First-principles data

With r2SCAN shifted to the HSE06 gap, we obtain for Zr3Ni4Sb2As2 (space group I-42m) a calculated onset above band gap of 0.59 eV, an onset of direct absorption at 10 per μm of 1.66 eV, a direct absorption at 589 nm of 32 per μm and an efficiency of an ideal solar cell 0.5 μm thick by direct absorption of 15.1 %.
Calculations on InCrSnCl₆ (space group P312, trigonal) with r2SCAN+U+rVV10 shifted to the HSE06 gap yield a calculated onset above band gap of 0.07 eV, an onset of direct absorption at 10 per μm of 2.51 eV, a direct absorption at 589 nm of 0.00 per μm and an efficiency of an ideal solar cell 0.5 μm thick by direct absorption of 18.0 %.
With r2SCAN+U shifted to the HSE06 gap, we obtain for Li2WF6 (space group P42/mnm) a calculated onset above band gap of 3.89 eV, an onset of direct absorption at 10 per μm of 6.02 eV, a direct absorption at 589 nm of 0.00 per μm and an efficiency of an ideal solar cell 0.5 μm thick by direct absorption of 1.2 %.
With r2SCAN+rVV10 shifted to the HSE06 gap, we obtain for Cs₂PdSe₂ (space group Immm, orthorhombic) a calculated onset above band gap of 0.68 eV, an onset of direct absorption at 10 per μm of 2.94 eV, a direct absorption at 589 nm of 0.00 per μm and an efficiency of an ideal solar cell 0.5 μm thick by direct absorption of 8.0 %.
With r2SCAN+rVV10 shifted to the HSE06 gap, we obtain for Rb₂AsH (space group Cmcm, orthorhombic) a calculated onset above band gap of 0.32 eV, an onset of direct absorption at 10 per μm of 2.61 eV, a direct absorption at 589 nm of 4.4 per μm and an efficiency of an ideal solar cell 0.5 μm thick by direct absorption of 19.0 %.
Calculations on SrBeAsF (space group P4/nmm, tetragonal) with r2SCAN shifted to the HSE06 gap yield a calculated onset above band gap of 0.89 eV, an onset of direct absorption at 10 per μm of 3.13 eV, a direct absorption at 589 nm of 0.10 per μm and an efficiency of an ideal solar cell 0.5 μm thick by direct absorption of 7.5 %.
With r2SCAN+rVV10 shifted to the HSE06 gap, we obtain for HgS (space group Pmmn) a calculated onset above band gap of 0.04 eV, an onset of direct absorption at 10 per μm of 2.19 eV, a direct absorption at 589 nm of 9.2 per μm and an efficiency of an ideal solar cell 0.5 μm thick by direct absorption of 28.1 %.
Calculations on Rb₃TlPu₂O₉ (space group P3̄m1, trigonal) with r2SCAN shifted to the HSE06 gap yield a calculated onset above band gap of 0.06 eV, an onset of direct absorption at 10 per μm of 2.10 eV, a direct absorption at 589 nm of 12 per μm and an efficiency of an ideal solar cell 0.5 μm thick by direct absorption of 24.6 %.
Calculations on Na₃Np₃ZrS₈ (space group R3̄m, rhombohedral) with r2SCAN shifted to the HSE06 gap yield a calculated onset above band gap of 0.28 eV, an onset of direct absorption at 10 per μm of 1.61 eV, a direct absorption at 589 nm of 18 per μm and an efficiency of an ideal solar cell 0.5 μm thick by direct absorption of 27.2 %.
With r2SCAN shifted to the HSE06 gap, we obtain for RbH₃Te (space group Pnnm, orthorhombic) a calculated onset above band gap of 0.27 eV, an onset of direct absorption at 10 per μm of 3.47 eV, a direct absorption at 589 nm of 1.6 per μm and an efficiency of an ideal solar cell 0.5 μm thick by direct absorption of 16.7 %.
Calculations on Ca3Mg2Cu2Sb4 (space group P-3m1) with r2SCAN+rVV10 shifted to the HSE06 gap yield a calculated onset above band gap of 1.18 eV, an onset of direct absorption at 10 per μm of 2.28 eV, a direct absorption at 589 nm of 3.7 per μm and an efficiency of an ideal solar cell 0.5 μm thick by direct absorption of 5.8 %.
With r2SCAN+rVV10 shifted to the HSE06 gap, we obtain for Rb₂SiTe₂Se (space group C2/m, monoclinic) a calculated onset above band gap of 0.53 eV, an onset of direct absorption at 10 per μm of 3.41 eV, a direct absorption at 589 nm of 0.00 per μm and an efficiency of an ideal solar cell 0.5 μm thick by direct absorption of 6.0 %.
With r2SCAN+rVV10 shifted to the HSE06 gap, we obtain for C₁₀H₉NO₄ (space group P1̄, triclinic) a calculated onset above band gap of 0.08 eV, an onset of direct absorption at 10 per μm of 3.25 eV, a direct absorption at 589 nm of 0.00 per μm and an efficiency of an ideal solar cell 0.5 μm thick by direct absorption of 2.6 %.
Calculations on HgIn₄I₂Br₂ (space group C2/m, monoclinic) with r2SCAN+rVV10 shifted to the HSE06 gap yield a calculated onset above band gap of 0.84 eV, an onset of direct absorption at 10 per μm of 1.54 eV, a direct absorption at 589 nm of 32 per μm and an efficiency of an ideal solar cell 0.5 μm thick by direct absorption of 0.5 %.
Calculations on KLi₂As (space group Pmmn, orthorhombic) with r2SCAN shifted to the HSE06 gap yield a calculated onset above band gap of 0.54 eV, an onset of direct absorption at 10 per μm of 2.72 eV, a direct absorption at 589 nm of 2.5 per μm and an efficiency of an ideal solar cell 0.5 μm thick by direct absorption of 22.4 %.
Calculations on Li₃ReO₄ (space group P2/c, monoclinic) with r2SCAN shifted to the HSE06 gap yield a calculated onset above band gap of 0.22 eV, an onset of direct absorption at 10 per μm of 2.32 eV, a direct absorption at 589 nm of 1.3 per μm and an efficiency of an ideal solar cell 0.5 μm thick by direct absorption of 24.1 %.
Calculations on Be₂Si₂As₃P (space group C2, monoclinic) with r2SCAN shifted to the HSE06 gap yield a calculated onset above band gap of 1.32 eV, an onset of direct absorption at 10 per μm of 3.51 eV, a direct absorption at 589 nm of 0.023 per μm and an efficiency of an ideal solar cell 0.5 μm thick by direct absorption of 3.5 %.
Calculations on Sm₂FeN₃ (space group Immm, orthorhombic) with r2SCAN shifted to the HSE06 gap (remark: 4f levels left out) yield a calculated onset above band gap of 0.09 eV, an onset of direct absorption at 10 per μm of 1.52 eV, a direct absorption at 589 nm of 35 per μm and an efficiency of an ideal solar cell 0.5 μm thick by direct absorption of 31.0 %.
With r2SCAN+rVV10 shifted to the HSE06 gap, we obtain for Ba₂MnZrTe₅ (space group Cmc2₁, orthorhombic) a calculated onset above band gap of 0.34 eV, an onset of direct absorption at 10 per μm of 1.78 eV, a direct absorption at 589 nm of 24 per μm and an efficiency of an ideal solar cell 0.5 μm thick by direct absorption of 17.9 %.
With r2SCAN shifted to the HSE06 gap+SOC, we obtain for W₂MoTe₆ (space group P3m1, trigonal) a calculated onset above band gap of 0.16 eV, an onset of direct absorption at 10 per μm of 1.70 eV, a direct absorption at 589 nm of 27 per μm and an efficiency of an ideal solar cell 0.5 μm thick by direct absorption of 27.7 %.
Calculations on Na₂Pd₃S₄ (space group Fddd, orthorhombic) with r2SCAN shifted to the HSE06 gap yield a calculated onset above band gap of 0.39 eV, an onset of direct absorption at 10 per μm of 2.20 eV, a direct absorption at 589 nm of 4.6 per μm and an efficiency of an ideal solar cell 0.5 μm thick by direct absorption of 19.3 %.
Calculations on AgAlGeSe₄ (space group I4̄, tetragonal) with r2SCAN+rVV10 shifted to the HSE06 gap yield a calculated onset above band gap of 0.12 eV, an onset of direct absorption at 10 per μm of 2.77 eV, a direct absorption at 589 nm of 0.00 per μm and an efficiency of an ideal solar cell 0.5 μm thick by direct absorption of 9.9 %.
With r2SCAN shifted to the HSE06 gap, we obtain for Ag₂PuO₄ (space group P2/m, monoclinic) a calculated onset above band gap of 0.02 eV, an onset of direct absorption at 10 per μm of 2.11 eV, a direct absorption at 589 nm of 9.4 per μm and an efficiency of an ideal solar cell 0.5 μm thick by direct absorption of 25.3 %.
With r2SCAN+rVV10 shifted to the HSE06 gap, we obtain for IBrCl (space group P1) a calculated onset above band gap of 0.01 eV, an onset of direct absorption at 10 per μm of 2.44 eV, a direct absorption at 589 nm of 0.00 per μm and an efficiency of an ideal solar cell 0.5 μm thick by direct absorption of 14.3 %.
Calculations on Na₃Dy₂YTe₆ (space group C2/m, monoclinic) with r2SCAN+rVV10 shifted to the HSE06 gap (remark: 4f levels left out) yield a calculated onset above band gap of 1.09 eV, an onset of direct absorption at 10 per μm of 2.97 eV, a direct absorption at 589 nm of 0.00 per μm and an efficiency of an ideal solar cell 0.5 μm thick by direct absorption of 3.4 %.
Calculations on Sr6Te5 (space group C2/m) with r2SCAN+rVV10 shifted to the HSE06 gap yield a calculated onset above band gap of 0.21 eV, an onset of direct absorption at 10 per μm of 1.40 eV, a direct absorption at 589 nm of 13 per μm and an efficiency of an ideal solar cell 0.5 μm thick by direct absorption of 16.9 %.
With r2SCAN shifted to the HSE06 gap, we obtain for AcMgAgP₂ (space group P3m1, trigonal) a calculated onset above band gap of 0.63 eV, an onset of direct absorption at 10 per μm of 2.24 eV, a direct absorption at 589 nm of 4.5 per μm and an efficiency of an ideal solar cell 0.5 μm thick by direct absorption of 14.0 %.
With r2SCAN+rVV10 shifted to the HSE06 gap, we obtain for CdAl₂Te₂Se₂ (space group P1, triclinic) a calculated onset above band gap of 0.20 eV, an onset of direct absorption at 10 per μm of 3.44 eV, a direct absorption at 589 nm of 0.00 per μm and an efficiency of an ideal solar cell 0.5 μm thick by direct absorption of 6.9 %.
With r2SCAN shifted to the HSE06 gap+SOC, we obtain for PbI2 (space group P63mc) a calculated onset above band gap of 0.05 eV, an onset of direct absorption at 10 per μm of 2.66 eV, a direct absorption at 589 nm of 0.99 per μm and an efficiency of an ideal solar cell 0.5 μm thick by direct absorption of 19.7 %.
With r2SCAN shifted to the HSE06 gap, we obtain for LaBePuN₃ (space group P1̄, triclinic) a calculated onset above band gap of 0.28 eV, an onset of direct absorption at 10 per μm of 1.85 eV, a direct absorption at 589 nm of 18 per μm and an efficiency of an ideal solar cell 0.5 μm thick by direct absorption of 24.1 %.
With r2SCAN+rVV10 shifted to the HSE06 gap, we obtain for SrLaAuSe₃ (space group Cmcm, orthorhombic) a calculated onset above band gap of 0.09 eV, an onset of direct absorption at 10 per μm of 2.99 eV, a direct absorption at 589 nm of 0.52 per μm and an efficiency of an ideal solar cell 0.5 μm thick by direct absorption of 18.5 %.
Calculations on Ba₅In₂Sb₆ (space group Pbam, orthorhombic) with r2SCAN+rVV10 shifted to the HSE06 gap yield a calculated onset above band gap of 0.49 eV, an onset of direct absorption at 10 per μm of 1.63 eV, a direct absorption at 589 nm of 22 per μm and an efficiency of an ideal solar cell 0.5 μm thick by direct absorption of 9.2 %.